Simulation summary

Be-substituted rocksalt MgO (4 Be_Mg per 16-f.u. cell), one quasi-random cell, (001) film clamped to the lattice of TiN, space group P1, pseudocubic axes a ≤ b | r2SCAN+rVV10 (remark: this method missed its lab check; the film keeps a shear from its dopants' order; r2SCAN+rVV10 missed a lab check of how strain shifts anatase's soft mode) | fraction of the b-axis ionic permittivity due to the soft mode: 0.11 | c-axis soft-mode contribution normalized to the c-axis ionic dielectric constant: 0.07